Computed values

* SrIrPd (Imma, no. 74): HSE06 elastic Debye temperature 260.7 K